[SevenNet-l3i5 (machine-learned potential)] Hf4S7O (P1): formation enthalpy = -1.68 eV atom⁻¹
[PBE] In6Sb2AsP3 (P31m): K_0 = 47 GPa
[PBE] Ti3MnO8 (P6_3mc), Sn on the Ti site, 1 in 6: calculated max. energy gap near E_F = 1.704 eV, calculated E_LUMO − E_HOMO = 1.704 eV
[r2SCAN] ordered GeS0.2Te0.8(010) surface (Cm), 4.1 Å film: IP = 4.65 eV
[PBE] GeSiN2O(001) surface (P2_1), 14.4 Å film: IP = 6.47 eV
[SevenNet-0 (machine-learned potential)] Ni3CuSn2(11-20) surface (P-6m2), 4.3 Å film: surface energy σ = 0.64 J/m²
[WC] wurtzite ZnS(10-10) surface, 10.0 Å film: calculated band-gap energy = 2.16 eV [experiment: bulk ZnS (2H, P63mc): band gap = 3.91 eV (2 K, gap at Gamma)]
[PBEsol] FePt2Ni(110) surface (Pmmm), 6.5 Å film: vacuum work function = 5.32 eV
[PBE+D3] ordered In0.25Ga0.75Te0.5Se0.5 (P3m1), Ge on the Ga site (next to 1 Ga and 3 Se), 1 in 12 (remark: doubtful: it includes the strain energy of another functional's geometry): ΔE_sub = 1.26 eV
[PBEsol] C54-TiSi2(001) surface, 4.3 Å film: avg. NN distance r_NN = 2.468 angstrom, vertical distance between the film's topmost and bottommost nuclei = 2.201 angstrom, shortest nearest-neighbor distance = 2.440 angstrom
[r2SCAN] ordered In0.5Ga0.5Te (P4/mmm), neutral Ga-on-Te antisite (next to 4 Ga and 2 In), 32-atom cell: density of electronic states g(E) within roughly 0.4 eV on either side of the Fermi level = 0.351 states/eV per atom
[PBE+D3] CaGa3Si(100) surface (I4mm), 6.8 Å film (remark: doubtful: it includes the strain energy of another functional's geometry): surface energy σ = 0.75 J/m²